Calculated properties

compound & symmetry & system & method & remark & WF [eV] & experiment \\
\hline
(100) orthorhombic NbWMo surface & #42 & thickness t = 4.8 Å & PBEsol & - & 4.04 & - \\
YInN2 & P4/mmm & (110) surface, 4.8 Å film & PW91 & - & 3.59 & - \\
(110) orthorhombic HfTaSi surface & #69 & thickness t = 4.5 Å & WC & - & 3.83 & - \\
trigonal HfSeTe & #156 & isolated sheet, 2 layers thick & PBE+D3(BJ) & doubtful & 4.84 & - \\
(110) bct In surface & - & thickness t = 4.9 Å & PBE & - & 4.03 & In (tetragonal, I4/mmm): work function = 4.12 eV \\
monoclinic NbW$_2$S$_3$Se$_3$ & #8 & isolated sheet, 2 layers thick & LDA & - & 5.77 & - \\
LaGa2 & - & (11-20) film, about 8 Å thick, with Ge for the outermost Ga & PBE & - & 3.69 & - \\
(010) monoclinic ZrTiSi$_4$ surface & #11 & thickness t = 5.4 Å & optB88-vdW & - & 4.26 & - \\
(010) orthorhombic Ga$_2$Al$_3$ surface & #71 & thickness t = 4.1 Å & PBEsol & - & 4.36 & - \\
(010) orthorhombic ZrTiC$_2$ surface & #59 & thickness t = 9.1 Å & PBEsol & - & 4.24 & - \\
Sn$_2$GeS$_2$Se$_3$Te & - & isolated sheet & PBE+D3(BJ) & doubtful & 5.35 & - \\
(10$\bar{1}$0) hexagonal FeGe surface & #191 & thickness t = 15.8 Å & PBE & - & 4.47 & - \\
SnSb & I-4m2 & (100) surface, 14.9 Å film & PBEsol & - & 4.24 & - \\
(010) orthorhombic IrPtSi$_2$ surface & #26 & thickness t = 18.1 Å & LDA & - & 4.79 & - \\
(100) tetragonal BaCuNiAs$_2$ surface & #119 & thickness t = 4.2 Å & LDA & - & 4.69 & - \\
(101) tetragonal NiIn$_2$ surface & #140 & thickness t = 10.5 Å & PBE & - & 4.17 & - \\
(110) tetragonal HfTi$_2$N$_3$ surface & #139 & thickness t = 6.5 Å & WC & - & 2.49 & - \\
MoB & I41/amd & (110) surface, 4.4 Å film & PBEsol & - & 4.82 & - \\
(001) epsilon-FeSi-type NiSi surface & - & thickness t = 6.7 Å & vdW-DF2 & - & 4.62 & NiSi (Pnma): work function = 4.84 eV (approximate value) \\
(101) tetragonal Zr$_2$Ga surface & #140 & thickness t = 6.3 Å & r2SCAN & - & 3.62 & - \\
HfZr2CN2 & P-3m1 & (10-10) surface, 11.2 Å film & PBEsol & - & 3.58 & - \\
(100) orthorhombic Ni$_2$GeSi surface & #31 & thickness t = 8.4 Å & PBE & - & 4.72 & - \\
As$_2$Se$_3$ & - & neutral Se on the As site (6-fold site) in a sheet, 30-atom host supercell & PBE & - & 4.17 & - \\
(11$\bar{2}$0) AlB2-type CaGa$_2$ surface & #191 & thickness t = 10.8 Å & PBE & - & 3.97 & - \\